DFT results

| Compound | Case | Theory | Remark | Energy change on moving the solute from a substitutional site in bulk Au to the segregation site [eV] |
|---|---|---|---|---|
| F solute atom at the [11̄0]-axis Σ11 symmetric tilt CSL boundary on the (113) plane of fcc Au | most stable interstitial site, one solute atom per 0.71 nm² | r²SCAN | this method missed its lab check | 0.47 |